Computed values

- columbite-type nickel metavanadate(010) surface: r2SCAN+U ionisation energy 8.03 eV
- Bi2MgO4(110) surface (P42/mbc, tetragonal): r2SCAN ionisation energy 6.33 eV
- Cs2SnCl4(110) surface (I4/mmm, tetragonal): r2SCAN+rVV10 ionisation energy 5.35 eV
- GeNBr(010) surface (Pca21, orthorhombic): r2SCAN ionisation energy 7.10 eV
- LuCuO2(010) surface (Pnma, orthorhombic): r2SCAN ionisation energy 4.94 eV
- Na4Ca(CN2)3(100) surface (Im-3m, cubic): r2SCAN ionisation energy 3.30 eV
- Er2SiO4Se(100) surface (Pbcm, orthorhombic): r2SCAN (remark: 4f levels left out) ionisation energy 5.78 eV
- SnGe2O6(021) surface (Pbcn, orthorhombic): r2SCAN ionisation energy 8.20 eV
- BaAgSb(10-12) surface (P63/mmc, hexagonal): r2SCAN ionisation energy 3.35 eV
- NiSO4 (nickel sulfate) (Cmcm, orthorhombic), (112) slab: r2SCAN ionisation energy 7.75 eV
- NaBeP (P4/nmm), (001) surface: r2SCAN ionisation energy 2.09 eV
- AlBPN(11-20) surface (R3m, rhombohedral): r2SCAN+rVV10 ionisation energy 5.16 eV
- CdZnS2(11-20) surface (R3m, rhombohedral): r2SCAN+rVV10 ionisation energy 6.22 eV
- Ca2MoO5(001) surface (C2, monoclinic): r2SCAN ionisation energy 5.46 eV
- clinometaborite (metaboric acid), (102) slab: r2SCAN ionisation energy 7.02 eV
- VO2 (vanadium dioxide) (P21/c, monoclinic), (11-1) slab: r2SCAN ionisation energy 5.55 eV
- TlBaLaSi3O9(010) surface (P-1, triclinic): r2SCAN ionisation energy 5.93 eV
- BiSiS3(0001) surface (R-3, rhombohedral): r2SCAN+rVV10 ionisation energy 6.09 eV
- orthorhombic barium orthosilicate(001) surface (Pnma, orthorhombic): r2SCAN ionisation energy 3.93 eV
- Sr3Fe2O5Cl2(001) surface (I4/mmm, tetragonal): r2SCAN+U ionisation energy 6.01 eV
- IrTe3(010) surface (Pca21, orthorhombic): r2SCAN+rVV10 ionisation energy 5.07 eV
- BiOF2(101) surface (P-1, triclinic): r2SCAN+rVV10 ionisation energy 7.78 eV
- Cu4B9Se9(111) surface (P-1, triclinic): r2SCAN ionisation energy 5.59 eV
- MgHgSn2P4 (I-4), (100) surface: r2SCAN+rVV10 ionisation energy 5.29 eV
- Li2Sn2Te3(01-15) surface (R-3m, rhombohedral): r2SCAN+rVV10 ionisation energy 4.38 eV
- Cu2CdSiS4(110) surface (Pmc21, orthorhombic): r2SCAN ionisation energy 4.89 eV
- Cs2SnGe(001) surface (P-42c, tetragonal): r2SCAN ionisation energy 2.38 eV
- Ca4(O2)F6(021) surface (Cmmm, orthorhombic): r2SCAN+rVV10 ionisation energy 5.29 eV
- KZnAs(0001) surface (P63/mmc, hexagonal): r2SCAN+rVV10 ionisation energy 1.05 eV
- cubic perovskite strontium manganite(110) surface: r2SCAN+U ionisation energy 6.53 eV
- Be2NOF5(100) surface (P212121, orthorhombic): r2SCAN+rVV10 ionisation energy 8.89 eV
- β-germanium telluride(100) surface: r2SCAN ionisation energy 4.41 eV